First-principles data

* monoclinic HfO2 (space group P21/c), Si on Hf's site, charge +1, spin 1/2, about C1 symmetry, nucleus: Hf with 7 O at 2.02 to 2.39 Å, 2.07 Å from the atom with the most spin: r²SCAN on HSE06 geometries (remark: the isotropic part lacks core polarization) isotropic ¹⁷⁷Hf hyperfine coupling a -19.9 MHz, axial ¹⁷⁷Hf hyperfine coupling b (A∥ = a + 2b) -0.86 MHz